Task: estimate the Meep, on r²SCAN result for Zr₃Sn₄Sb₂ (space group C222).
Answer: WGP ER (λ = 365 nm) 33.6 dB and wire-grid polarizer transmittance at 365 nm 66 %

Q: What does Boltzmann equation in r²SCAN+U give for alpha-Mg₂V₂O₇?
A: The κC/(κP + κC) at T = 300 K (r2SCAN+U phonon BTE) is 8.93 %, the κL,max/κL,min at 300 K from the r²SCAN+U phonon BTE is 1.21, the minimum over directions of the lattice thermal conductivity κl at 300 K from Boltzmann transport using r2SCAN with a Hubbard U correction is 6.12 W/(m K), the mean relative phonon linewidth at 300 K (BTE, r2SCAN+U) is 1.43 % and the κl,avg at T = 300 K from r²SCAN+U is 6.96 W/(m K).

Q: What does r²SCAN+rVV10 give for In₅SnAs₃Te (space group P1) (remark: without scattering by electrons)?
A: The r2SCAN phonon thermal conductivity in the a direction at 300 K from Boltzmann transport theory is 6.54 W/(m K), the b-axis κl at T = 300 K obtained by solving the BTE with the r²SCAN functional is 6.49 W/(m K), the lattice contribution to the c-axis thermal conductivity at 300 K from Boltzmann transport theory at the r2SCAN level is 6.46 W/(m K), the κL (avg., isotopically pure, 300 K, r2SCAN-BTE) is 6.49 W/(m K) and the max. principal κL (300 K, BTE, r2SCAN) is 6.60 W/(m K).

Q: What does r²SCAN+rVV10 give for NaZn(OH)₃ (space group P4₂bc)?
A: The volume is 9.3 Å³ per atom.

Q: What does r²SCAN give for CdMn₇O₁₂ (space group Im3̄)?
A: The rigidity modulus is 82 GPa and the Young's modulus is 219 GPa.

Q: What does r²SCAN give for Pd2Ag (space group Immm)?
A: The magnetic moment per atom is 0.00 μB per atom.

Task: estimate the r²SCAN result for the (211) surface of Sc5Hf5Ge6 (space group Amm2).
Answer: specific surface energy 1.54 J/m^2

Task: estimate the r²SCAN+U result for VP₂O₆ (space group C2/c).
Answer: rigidity modulus 54.9 GPa and Young's modulus 137 GPa

Q: What does HSE give for TiSn₈GeO₂₀ (space group Cmm2)?
A: The magnetic moment per atom is 0.00 μB per atom.

Q: What does anisotropic Eliashberg theory in r²SCAN give for Sc₄ZrN₄ (space group R3̄m) (spin-orbit: if heavy)?
A: The Tc (anisotropic Eliashberg, r2SCAN, any SOC correction included) is 1.3 K.

Task: estimate the r²SCAN result for a (130)-oriented surface of Sc₅Ir₂Ga₅ (space group Immm).
Answer: specific surface energy 1.31 J/m^2

Q: What does r²SCAN give for GeVO₂ (space group R3̄m)?
A: The ΔEf is -1.82 eV per atom.

Q: What does r²SCANh give for GeV3O9 (space group P4/ncc)?
A: The max. atomic moment is 0.67 Bohr magnetons, the magnetic polarization J is 0.00 T and the energy advantage of parallel spin alignment over the best alternative arrangement is -3 meV per magnetic atom.

Q: What does PBEsol, from the optical spectrum give for V₁₀Ge₃Si₃ (space group Fmm2) (wavelength: 800, thickness: 10)?
A: The Drude plasma energy ħω_p is 1.96 eV.

Task: estimate the r²SCAN result for CuGa5Te8 (space group P-42m).
Answer: magnetic moment per atom 0.00 μB per atom

Task: estimate the Boltzmann transport at a constant relaxation time (r²SCAN's bands fitted to HSE06's, with spin-orbit coupling) result for Ga₂SiTe (space group I4̄2d) (temperature: 900, bands: hse06, doping: 19).
Answer: CRTA Seebeck coefficient α at nh = 10¹⁹ cm⁻³ and T = 900 K 402 μV K⁻¹, conductivity mass of holes (p = 10¹⁹ cm⁻³, T = 900 K) 0.43 m0, Fermi surface complexity factor at a hole concentration of 10¹⁹ cm⁻³ and 900 K 2.4, p-type PF_max (900 K, τ = 10 fs) 51.1 μW/(cm K²), maximum p-type power factor along the best axis at 900 K (τ = 10 fs) 51.5 μW/(cm K²) and p-type PF_best/PF_worst at 900 K and the optimal doping for the best axis 1.0

Q: What does HSE give for Ag₂HgSiSe₃S (space group Cm)?
A: The computed minimum direct energy gap is 1.28 eV.

Task: estimate the r²SCAN result for Sc₄CoPt (space group I422).
Answer: bulk modulus B 90 GPa

Q: What does r²SCAN give for the (011) surface of Ti3GaN (space group Cmcm)?
A: The vacuum work function is 3.82 eV.

Task: estimate the HSE06 with spin-orbit coupling where it matters, over all directions result for ZnIn2Te4 (space group I-4).
Answer: electron effective mass m* 0.15 m0

Q: What does r²SCAN give for SrZrGeO₅ (space group C2/c)?
A: The crystal density is 4.87 g/cm³, the formation energy with respect to competing phases is -6 meV per atom and the cohesion energy is 6.18 eV per atom.

Task: estimate the r²SCAN, for the best-conducting or the mean polarisation result for ErFe2Al (space group Pmma) (remark: above a zero of ε1 at 0.70 eV that is too damped to count).
Answer: lowest plasmon energy for the electric field along the most conductive direction or averaged over directions 14.95 eV

Q: What does r²SCAN+rVV10 give for In₂AlN₃ (space group Cmc2₁)?
A: The max. principal κL (300 K, BTE, r2SCAN) is 53.54 W/(m K).

Q: What does r²SCAN give for Ag₂HgSnTe₄ (space group I4̄)?
A: The magnetic moment per atom is 0.00 μB per atom.

Q: What does r²SCAN give for alpha-V₄As₃?
A: The max. atomic moment is 1.49 Bohr magnetons, the magnetic polarization J is 0.00 T and the unsigned degree of spin polarisation at EF is 0.00 %.

Task: estimate the r²SCAN0 result for Ba₂Sn₃O₈ (space group C2/m) (remark: without LO-TO splitting).
Answer: maximum zone-center phonon frequency (no LO-TO splitting) 655 cm-1

Q: What does r²SCAN give for a (100)-oriented surface of Hf₃TaN₂ (space group Cmcm)?
A: The specific surface energy is 2.53 J/m^2.

Task: estimate the Boltzmann equation in the hybrid HSE06 result for InGa₂AlO₆ (space group C2/c).
Answer: fractional contribution of the wave-like channel to κph at T = 300 K (BTE, HSE06 force constants) 3.00 %, highest-to-lowest directional ratio of lattice thermal conductivity κl at 300 K obtained by solving the BTE with HSE06 1.61, lowest directional lattice thermal conductivity at 300 K from the Boltzmann transport equation with HSE06 9.82 W/(m K), mean relative phonon linewidth at 300 K (HSE06) 1.2 % and orientation-averaged phonon thermal conductivity at 300 K calculated with the HSE06 hybrid functional 12.35 W/(m K)

Q: What does r²SCAN give for the (100) surface of Pd2InAs (space group P21/c)?
A: The specific surface energy is 1.00 J/m^2.

Q: What does harmonic phonons (r²SCAN+U, with PBEsol+U's Born charges) give for MnSiO3 (space group C2/c)?
A: The softest zone-centre optic mode frequency (r²SCAN+U, negative when imaginary) is 70 cm-1, the ω_max(Γ) (r2SCAN+U, no LO-TO splitting) is 1034 cm-1, the lowest vibrational frequency among modes that double the unit cell (r2SCAN with Hubbard U, negative for an unstable mode) is -38 cm-1, the lowest phonon frequency ω_min in r2SCAN+U (negative if imaginary, otherwise set to 0) is -38 cm-1 and the upper limit of the r²SCAN+U phonon spectrum is 1097 cm-1.

Task: estimate the isotropic Eliashberg theory in r²SCAN result for Cu₇Ag (space group Fm3̄m).
Answer: isotropic Eliashberg Tc 0.0 K

Q: What does r²SCAN give for a (011)-oriented surface of kotoite (Mg₃(BO₃)₂)?
A: The ionisation energy is 6.63 eV.